Simulation summary

Q: What does PBEsol give for a neutral Hf-site vacancy (next to 5 C and 1 N) in Hf3C2N (space group I4/mmm) (30-site supercell)?
A: The density of states within about 0.4 eV of the Fermi level is 0.243 states/eV per atom.